First-principles data

| Formula | System | Functional | Remark | Result |
|---|---|---|---|---|
| calcium-doped HfO2 in the polar Pca2_1 phase, Ca on 3.12% of cation sites with compensating V_O on 1.56% of O sites | clamped to the polar phase's (001) plane at +2% biaxial strain, in its own lowest orientation, one quasi-random Hf31CaO63 cell | GGA-PBEsol | not checked against measurements | calculated Eg (counting any defect levels) 3.69 eV |
| HfO2 in the tetragonal P42/nmc structure with Dy replacing 12.5% of the cations, charge-balanced by vacancies on 3.12% of the O sites | stress-free, one quasi-random Hf28Dy4O62 cell | HSE06 hybrid DFT | not checked against measurements; the tetragonal cell is distorted, and is tetragonal only on average; 4f levels left out | calculated Eg (counting any defect levels) 5.94 eV |
| defect-pyrochlore-structured PbSnO3 | stress-free, space group Ima2 | HSE06 on r2SCAN+rVV10 geometries | not checked against measurements; the defect-pyrochlore cell's phonons weren't tested | calculated Eg 3.04 eV |
| TiO2 (anatase, 16 f.u.) with Al on 1 of the Ti sites and 1 Li in interstitial positions | lowest arrangement found, stress-free, space group C2 | r2SCAN+rVV10 | not checked against measurements | calculated Eg 2.53 eV |
| halite-type AlN with yttrium replacing 16.7% of the host cations | stress-free, one quasi-random Al40Y8N48 cell | r2SCAN+rVV10 | the same calculation in HSE06 missed its lab check | calculated Eg (counting any defect levels) 2.52 eV |
| rock-salt MgO with 4 Sr for Mg in 16 formula units | one quasi-random cell, stress-free, space group P1 | HSE06 on r2SCAN+rVV10 geometries | not checked against measurements | calculated Eg 4.89 eV |
| halite-type Ga0.75Sc0.25N with indium replacing 8.33% of the host cations | stress-free, one quasi-random Ga32Sc12In4N48 cell | HSE06 on r2SCAN+rVV10 geometries | this method missed its lab check | calculated Eg (counting any defect levels) 2.48 eV |
| rutile TiO2 | (111) film at -3% biaxial strain, space group Cm | DD-PBE0 on r2SCAN+rVV10 geometries | not checked against measurements | calculated Eg 3.05 eV |
| barium-doped Hf0.5Zr0.5O2 in the polar Pca2_1 phase, Ba on 9.38% of cation sites with compensating V_O on 4.69% of O sites | stress-free, one quasi-random Zr15Hf14Ba3O61 cell | DFT-LDA | not checked against measurements; a more distorted form of the stress-free polar phase is lower | calculated Eg (counting any defect levels) 3.53 eV |
| TiO2 (rutile phase, 8-f.u. supercell, 1 Ti replaced with Hf) | (110) film clamped to the lattice of SnO2, space group Cm | DD-PBE0 on r2SCAN+rVV10 geometries | not checked against measurements; functionals give different space groups; for one orientation of the dopants | calculated Eg 3.61 eV |
| the 180° domain wall on (10-10) in R3c LiNbO3 | the X wall, at +3% biaxial strain across the polar axis | r2SCAN+rVV10 | not checked against measurements | calculated Eg (of a single domain, on the supercell's k-mesh) 3.94 eV; calculated Eg (with the walls, on the supercell's k-mesh) 3.11 eV; valence band edge relative to the single-domain value 0.18 eV; CBM shift with respect to the single domain -0.65 eV |
| wurtzite AlN with Y on 25% of the cation sites | stress-free, one quasi-random Al36Y12N48 cell, uniform polarization reversal through the layered hexagonal structure | HSE06 on r2SCAN+rVV10 geometries | - | calculated Eg (at the transition state) 2.76 eV |
| polar orthorhombic (Pca21) ZrO2 with Ce on 6.25% of the cation sites | (001) film at +3% biaxial strain, one quasi-random Zr30Ce2O64 cell | r2SCAN+rVV10 | not checked against measurements | calculated Eg (counting any defect levels) 2.24 eV |
| wurtzite-type Al0.67Sc0.33N containing O at 6.25% of anion sites and charge-balancing cation vacancies at 2.08% of cation sites | stress-free, one quasi-random Al31Sc16N45O3 cell | HSE06 hybrid DFT | this method missed its lab check | calculated Eg (counting any defect levels) 4.41 eV |
| wurtzite AlN with Sc on 33.3% of the cation sites | (0001) film at +2% biaxial strain, one quasi-random Al32Sc16N48 cell, uniform polarization reversal through the layered hexagonal structure | HSE06 on r2SCAN+rVV10 geometries | - | calculated Eg (at the transition state) 2.54 eV |
| rutile TiO2 | (101) film clamped to the lattice of WO2, space group P1 | DD-PBE0 on r2SCAN+rVV10 geometries | not checked against measurements | calculated Eg 3.48 eV |